DFT results

amorphous Si3N4 surface with 4.3 F/nm² and 4.3 NH/nm², etch step (*N)2SiF2 + HF(g) + HF(g) → (*N)SiF3 + *NH + HF(g) (HF breaking the Si-N back bond, with a second HF as the proton's relay; once the site has reacted with 1 HF), Si site with initial bond lengths Si-F 1.58, 1.58 Å and Si-N 1.72, 1.74 Å, breaking the 1.72 Å bond, 1.16 nm² cell by RPBE//r2SCAN+rVV10 (remark: not checked against measurements; a better way to the gas may need less; its edge-sharing tetrahedra may be unusually reactive; one patch of a glass that a learned potential made; one site of one small amorphous model; the surface is metastable, as it has a lower form) -> energy required to desorb the volatile reaction product 0.38 eV
hydroxylated rutile SnO2 (110) surface with terminal and bridging OH densities of 4.7 and 4.7 nm⁻² respectively, reaction O-H* + SnI4 → O-SnI3* + HI (first ligand exchange), lateral cell area of 1.29 nm² by RPBE//r2SCAN+rVV10 (remark: not checked against measurements; includes a rearrangement after desorption; other bonds change too; sensitive to the slab's thickness) -> E_des (product) -0.47 eV
Si(111) with one F on each top Si atom, etch step (*Si)SiF3 + F2(g) → *SiF + SiF4(g) (F2 breaking the last Si-Si back bond; once the site has reacted with 2 F2), A = 1.15 nm² per surface cell by HSE06-D3(BJ)//r2SCAN+rVV10 (remark: not checked against measurements; a better way to the gas may need less; an adsorbed atom starts beneath the surface; other bonds change too; the product probably lies well above its usual form) -> reaction energy of the product desorption step 0.34 eV
amorphous SiO2 surface with an OH density of 4.1 nm⁻², etch step (*O)2Si(OH)2 + HF(g) → (*O)2SiF(OH) + H2O(g) (HF replacing OH, with a neighbouring group of the surface as the proton's relay), starting geometry around one Si atom: Si-O bonds of 1.60, 1.63, 1.64 and 1.64 Å, in a cell of 1.45 nm² by ωB97M-V//r2SCAN+rVV10 (remark: not checked against measurements; a better way to the gas may need less; one patch of a glass that a learned potential made; one site of one small amorphous model; the surface is metastable, as it has a lower form) -> reaction energy of the product desorption step 0.28 eV
Mo(110) with 3.6 F/nm² on the terrace, etch step *MoF3 + *F → MoF4(g) (the Mo is an adatom, and takes F from the terrace), A = 1.12 nm² per surface cell by r2SCAN+rVV10 (remark: not checked against measurements; a structure isn't fully relaxed; the open-shell product is less sure) -> reaction energy of the product desorption step 4.21 eV, energy cost of releasing the gaseous product from its lowest adsorbed form found 4.72 eV
H-passivated Ge(001)-(2×1) with −3.0% biaxial in-plane strain, reaction H* + H* → H2(g) (recombinative desorption; both atoms leave one Ge atom) with both atoms from the first of two neighbouring top atoms that aren't dimerised (GeH-H and GeH-H), lateral cell area of 2.41 nm² by ωB97M-V//r2SCAN+rVV10 (remark: not checked against measurements; includes a rearrangement after desorption) -> E_des (product) -0.14 eV
GaN(0001) with a mixed termination of 75% Ga–OH and 25% Ga–H2O, etch step *Ga + *OH + HCl(g) → *Ga-Cl + H2O(g) (HCl turning OH into H2O), A = 1.05 nm² per surface cell by RPBE//r2SCAN+rVV10 (remark: not checked against measurements; a better way to the gas may need less; other bonds change too; the polar slab has an unscreened field; the surface is metastable, as it has a lower form) -> reaction energy of the product desorption step -0.38 eV
bare monoclinic ZrO2(001), etch step *Zr + *OH + HF(g) → *Zr-F + H2O(g) (HF turning OH into H2O; once the site has reacted with 1 HF), 1.07 nm² cell by rev-vdW-DF2//r2SCAN+rVV10 (remark: not checked against measurements; a better way to the gas may need less; the surface is metastable, as it has a lower form) -> reaction energy of the product desorption step 1.62 eV
Ru(0001) with 8.9 F/nm² on the terrace, etch step *RuO + *F → RuOF(g) (the Ru is an adatom, and takes F from the terrace), A = 1.01 nm² per surface cell by r2SCAN+rVV10 (remark: not checked against measurements; a structure isn't fully relaxed; the open-shell product is less sure) -> reaction energy of the product desorption step 4.57 eV
(0001) surface of AlN with 3/4 of the first-layer aluminum atoms bonded to NH2 and 1/4 to NH3, etch step *Al + *NH2 + HI(g) → *Al-I + NH3(g) (HI turning NH2 into NH3), 1.00 nm² slab model by r2SCAN+rVV10 (remark: not checked against measurements; a better way to the gas may need less; other bonds change too; the polar slab has an unscreened field) -> energy required to desorb the volatile reaction product 1.95 eV
bare monoclinic HfO2(001), etch step *OH + *OH → *O + H2O(g) (H2O forming from OH and a neighbouring OH; once the site has reacted with 2 HBr), 1.06 nm² cell by rev-vdW-DF2//r2SCAN+rVV10 (remark: not checked against measurements; the product is barely a minimum; the surface is metastable, as it has a lower form) -> reaction energy of the product desorption step 0.39 eV
InP(100)-(2×2), ending in P dimers with one H each, etch step *In + *PH2 + HF(g) → *In-F + PH3(g) (HF turning PH2 into PH3; once the site has reacted with 1 HF), A = 1.39 nm² per surface cell by HSE06-D3(BJ)//r2SCAN+rVV10 (remark: not checked against measurements; a better way to the gas may need less; its electronic state is in doubt; the product is barely a minimum) -> reaction energy of the product desorption step 2.46 eV
Al(111) with 3.6 I/nm² on the terrace, etch step *AlI + *I → AlI2(g) (the Al is an adatom, and takes I from the terrace), A = 1.10 nm² per surface cell by r2SCAN+rVV10 (remark: not checked against measurements; other bonds change too; the open-shell product is less sure) -> reaction energy of the product desorption step 2.52 eV
H-passivated Si(001)-2×1, except at the reaction site, with a single subsurface P atom just below that site, reaction Cl* + H* → HCl(g) (recombinative desorption) at neighbouring atoms of two dimers in one row (Si-Cl and Si-H), lateral cell area of 2.36 nm² by HSE06-D3(BJ)//r2SCAN+rVV10 (remark: not checked against measurements) -> E_des (product) 0.18 eV
Pt(111) with 8.4 F per nm² on its terrace, etch step *PtF5 + *F → PtF6(g) (the Pt is an adatom, and takes F from the terrace), 1.07 nm² cell by rev-vdW-DF2//r2SCAN+rVV10 (remark: not checked against measurements; its electronic state is in doubt; the open-shell product is less sure) -> reaction energy of the product desorption step 2.13 eV
Nb(110) with 0.8 F/nm² on the terrace, etch step *Nb + *F → NbF(g) (the Nb is an adatom, and takes F from the terrace), A = 1.23 nm² per surface cell by RPBE//r2SCAN+rVV10 (remark: not checked against measurements; its electronic state is in doubt; the open-shell product is less sure) -> reaction energy of the product desorption step 3.98 eV
hydroxylated α-Al2O3(0001), with 15.3 bridging OH per nm², reaction O-H* + Hf(NEtMe)4 → O-Hf(NEtMe)3* + HNEtMe (first ligand exchange), 1.37 nm² cell by HSE06-D3(BJ)//r2SCAN+rVV10 (remark: not checked against measurements; includes a rearrangement after desorption; other bonds change too) -> E_des (product) -1.05 eV
clean w-ZnO(10-10), etch step *OH + *OH → *O + H2O(g) (H2O forming from OH and a neighbouring OH; once the site has reacted with 2 HCl), A = 1.34 nm² per surface cell by ωB97M-V//r2SCAN+rVV10 (remark: not checked against measurements; a better way to the gas may need less) -> reaction energy of the product desorption step 1.17 eV
LaF3(0001), ligand transfer F* + Hhfac → hfac* + HF, which hands hfac to a top La atom (originally bonded to 9 F), 1.33 nm² cell by ωB97M-V//r2SCAN+rVV10 (remark: not checked against measurements; includes a rearrangement after desorption) -> reaction energy of the product desorption step 0.00 eV
Ti(0001) with 5.1 Cl per nm² on its terrace, etch step *TiCl2 + *Cl → TiCl3(g) (the Ti is an adatom, and takes Cl from the terrace), 1.19 nm² cell by rev-vdW-DF2//r2SCAN+rVV10 (remark: not checked against measurements; its electronic state is in doubt; r2SCAN+rVV10's magnetism here may be an artefact; the open-shell product is less sure; the product is barely a minimum) -> reaction energy of the product desorption step 4.74 eV
Si0.5Ge0.5(100)-(2×1) with one Cl per dimer atom, etch step (*Si)SiCl3 + Cl(g) → *Si• + SiCl4(g) (Cl• breaking the last Si-Si back bond; once the site has reacted with 2 Cl2), A = 1.22 nm² per surface cell by rev-vdW-DF2//r2SCAN+rVV10 (remark: not checked against measurements; includes the strain of a crowded layer; one random arrangement of the alloy; other bonds change too) -> reaction energy of the product desorption step 0.30 eV